Q: What does HSE06 give for Nb5B6 (space group Cmmm) (r2SCAN cell and atomic positions, with b > c > a)?
A: The ρ₀λ product along a (constant mean free path approximation) is 11.9 ×10⁻¹⁶ Ω m², the ρ₀λ product along b (constant mean free path approximation) is 12.9 ×10⁻¹⁶ Ω m², the (ρ₀λ)_c, constant mean free path is 14.2 ×10⁻¹⁶ Ω m² and the resistivity times electron mean free path (same λ for all states, from the directional mean of the conductivity) is 12.9 ×10⁻¹⁶ Ω m².

Q: What does r²SCAN give for Y4PtGa12 (space group Im-3m) (r2SCAN lattice parameters and atomic positions)?
A: The ρλ at constant λ is 26.5 ×10⁻¹⁶ Ω m².

Task: estimate the r²SCAN result for ZrGeTe (space group P4/nmm) (r2SCAN structure).
Answer: ρ₀λ product along a (constant mean free path approximation) 22.3 ×10⁻¹⁶ Ω m², (ρ₀λ)_c, constant mean free path 167 ×10⁻¹⁶ Ω m² and resistivity times electron mean free path (same λ for all states, from the directional mean of the conductivity) 31.4 ×10⁻¹⁶ Ω m²

Task: estimate the LAK result for BaPtAs (space group P2_13) (r2SCAN lattice parameters and atomic positions) (remark: without dispersion, so weakly bound layers or chains may lie too far apart).
Answer: ρλ at constant λ 67.5 ×10⁻¹⁶ Ω m²

Q: What does r²SCAN give for Y2RhSi3 (space group P6_3/mmc) (r2SCAN lattice parameters and atomic positions)?
A: The ρ₀λ product along a (constant mean free path approximation) is 33.8 ×10⁻¹⁶ Ω m², the (ρ₀λ)_c, constant mean free path is 25.7 ×10⁻¹⁶ Ω m² and the resistivity times electron mean free path (same λ for all states, from the directional mean of the conductivity) is 30.6 ×10⁻¹⁶ Ω m².

Task: estimate the PBEsol result for MoPt2 (space group Immm) (r2SCAN structure, axes a < b < c) (remark: the lattice has imaginary phonons at 295 K in one or more functionals).
Answer: ρ₀λ product along a (constant mean free path approximation) 5.03 ×10⁻¹⁶ Ω m², ρ₀λ product along b (constant mean free path approximation) 10.8 ×10⁻¹⁶ Ω m², (ρ₀λ)_c, constant mean free path 14.9 ×10⁻¹⁶ Ω m² and resistivity times electron mean free path (same λ for all states, from the directional mean of the conductivity) 8.36 ×10⁻¹⁶ Ω m²

Q: What does r2SCAN with spin–orbit coupling give for γ2′-AuCd (relaxed using the r2SCAN functional, b the shortest axis and c the longest)?
A: The ρ₀λ product along a (constant mean free path approximation) is 9.02 ×10⁻¹⁶ Ω m², the ρ₀λ product along b (constant mean free path approximation) is 9.49 ×10⁻¹⁶ Ω m², the (ρ₀λ)_c, constant mean free path is 9.86 ×10⁻¹⁶ Ω m² and the resistivity times electron mean free path (same λ for all states, from the directional mean of the conductivity) is 9.45 ×10⁻¹⁶ Ω m².

Task: estimate the r2SCAN with spin–orbit coupling result for Lu2Zn17 (space group R-3m) (r2SCAN lattice parameters and atomic positions).
Answer: ρ₀λ product along a (constant mean free path approximation) 19.5 ×10⁻¹⁶ Ω m², (ρ₀λ)_c, constant mean free path 18.4 ×10⁻¹⁶ Ω m² and resistivity times electron mean free path (same λ for all states, from the directional mean of the conductivity) 19.1 ×10⁻¹⁶ Ω m²

Task: estimate the r²SCAN result for PdSbTe (space group P2_13) (r2SCAN lattice parameters and atomic positions).
Answer: ρλ at constant λ 20.4 ×10⁻¹⁶ Ω m²

Task: estimate the PBEsol result for IrO2 (space group P42/mnm) (r2SCAN structure).
Answer: ρ₀λ product along a (constant mean free path approximation) 10.7 ×10⁻¹⁶ Ω m², (ρ₀λ)_c, constant mean free path 15.5 ×10⁻¹⁶ Ω m² and resistivity times electron mean free path (same λ for all states, from the directional mean of the conductivity) 11.9 ×10⁻¹⁶ Ω m²

Task: estimate the r2SCAN with spin–orbit coupling result for sudburyite (PdSb) (space group P6_3/mmc) (r2SCAN lattice parameters and atomic positions).
Answer: ρ₀λ product along a (constant mean free path approximation) 10.5 ×10⁻¹⁶ Ω m², (ρ₀λ)_c, constant mean free path 10.6 ×10⁻¹⁶ Ω m² and resistivity times electron mean free path (same λ for all states, from the directional mean of the conductivity) 10.6 ×10⁻¹⁶ Ω m²

Q: What does PBEsol give for A7 P (r2SCAN lattice parameters and atomic positions) (remark: without dispersion, so weakly bound layers or chains may lie too far apart)?
A: The ρ₀λ product along a (constant mean free path approximation) is 28.6 ×10⁻¹⁶ Ω m², the (ρ₀λ)_c, constant mean free path is 31.6 ×10⁻¹⁶ Ω m² and the resistivity times electron mean free path (same λ for all states, from the directional mean of the conductivity) is 29.5 ×10⁻¹⁶ Ω m².